Simulation summary

Formula  Symmetry  System  Method  Remark  Result
germanium-III  -  +1.2% uniaxial strain along [110]  GFN1-xTB (tight binding)  -  strain energy E_s 0.911 meV per atom; uniaxial stress (tension positive) 1.086 GPa
ordered Al0.75Ga0.25P  Cm, no. 8  +2.4% uniaxial strain along [010]  PBEsol  -  strain energy E_s 4.425 meV per atom; uniaxial stress (tension positive) 2.906 GPa
Mo4IrPt2Ag  Pmm2, no. 25  +0.75% biaxial strain in the (001) plane  MACE-MPA-0 (machine-learned potential)  -  strain energy E_s 2.732 meV per atom; half-trace of the in-plane stress tensor (compression negative) 3.714 GPa
anti-Ruddlesden-Popper Ca4P2O  -  +0.75% biaxial strain in the (110) plane  PET-OMAD-S (machine-learned potential)  -  strain energy E_s 1.001 meV per atom; half-trace of the in-plane stress tensor (compression negative) 0.989 GPa
alpha-quartz beryllium fluoride  -  +2.25% shear strain between [11-20] and [0001]  PBE  -  strain energy E_s 0.529 meV per atom; shear component of the stress tensor 0.620 GPa
AgIn  C2/m, no. 12  +3% biaxial strain in the (001) plane  r2SCAN+SOC  doubtful  strain energy E_s 9.461 meV per atom
TaO2F  P42/mmc  -0.8% biaxial strain in the (100) plane  LDA  -  strain energy E_s 3.753 meV per atom; half-trace of the in-plane stress tensor (compression negative) -5.289 GPa
Co3Ni2Si10  C2/m  -3% uniaxial strain along [100]  GFN1-xTB (tight binding)  -  strain energy E_s 5.405 meV per atom; uniaxial stress (tension positive) -4.048 GPa
HfZr2N3  P-3m1  -2% biaxial strain in the (0001) plane  SevenNet-l3i5 (machine-learned potential)  -  strain energy E_s 12.68 meV per atom; half-trace of the in-plane stress tensor (compression negative) -8.596 GPa
Zn3GeO4  R3m, no. 160  +1.5% biaxial strain in the (0001) plane, other dimensions held  rev-vdW-DF2  -  strain energy E_s 4.587 meV per atom; half-trace of the in-plane stress tensor (compression negative) 4.101 GPa
Ce2SnSiO8  I-4m2, no. 119  -1% biaxial strain in the (110) plane  SevenNet-0 (machine-learned potential)  -  strain energy E_s 1.580 meV per atom; half-trace of the in-plane stress tensor (compression negative) -1.760 GPa
W2MoGeSi5  Cm, no. 8  +3% biaxial strain in the (100) plane  MACE-MPA-0 (machine-learned potential)  -  strain energy E_s 41.16 meV per atom; half-trace of the in-plane stress tensor (compression negative) 14.83 GPa
ordered Sn0.125Si0.375Ge0.5  Pmm2, no. 25  -1% biaxial strain in the (001) plane  GFN1-xTB (tight binding)  -  strain energy E_s 1.595 meV per atom; half-trace of the in-plane stress tensor (compression negative) -1.062 GPa
Ti5C2N3  R-3m, no. 166  +2% biaxial strain in the (0001) plane, other dimensions held  MACE-MPA-0 (machine-learned potential)  -  strain energy E_s 14.99 meV per atom; half-trace of the in-plane stress tensor (compression negative) 11.71 GPa
Fe (iron)  Fm-3m, no. 225  +3% biaxial strain in the (110) plane  MEAM (force field)  -  strain energy E_s 10.23 meV per atom; half-trace of the in-plane stress tensor (compression negative) 4.584 GPa
cinnabar-type mercury selenide  -  +0.75% biaxial strain in the (0001) plane  PET-MAD-S 1.6+D3(BJ) (machine-learned potential)  -  strain energy E_s 0.317 meV per atom; half-trace of the in-plane stress tensor (compression negative) 0.245 GPa
CsRbOs4O12  I-4m2  -2% biaxial strain in the (001) plane  MACE-MPA-0 (machine-learned potential)  doubtful  strain energy E_s 7.034 meV per atom; half-trace of the in-plane stress tensor (compression negative) -3.829 GPa
SiC (silicon carbide)  R-3m, no. 166  +1.6% uniaxial strain along [11-20], other dimensions held  MEAM (force field)  -  strain energy E_s 2.981 meV per atom; uniaxial stress (tension positive) 6.015 GPa
Co3Pd5Ni2  P3m1, no. 156  +3% uniaxial strain along [11-20]  EAM (force field)  -  strain energy E_s 4.890 meV per atom; uniaxial stress (tension positive) 3.675 GPa
Mo4S7Se  Cm  +1.5% uniaxial strain along [010]  PBE+D3(BJ)  -  strain energy E_s 2.330 meV per atom; uniaxial stress (tension positive) 2.970 GPa
ordered Ge0.4Si0.6O2  C2, no. 5  +1% biaxial strain in the (001) plane, other dimensions held  rigid-ion Morse (force field)  -  strain energy E_s 2.603 meV per atom; half-trace of the in-plane stress tensor (compression negative) 1.715 GPa
WAsBr  -  sheet, +0.5% biaxial strain in its plane  rev-vdW-DF2  -  strain energy E_s 0.543 meV per atom; mean normal membrane stress (tension positive) 0.577 N/m
α-cristobalite silica  -  +2% uniaxial strain along [001]  SevenNet-l3i5 (machine-learned potential)  -  strain energy E_s 0.879 meV per atom; uniaxial stress (tension positive) 0.918 GPa
WMoS2Se2  -  2D form, -0.8% biaxial strain in its plane  PET-OMat-S (machine-learned potential)  -  strain energy E_s 1.742 meV per atom; mean normal membrane stress (tension positive) -1.156 N/m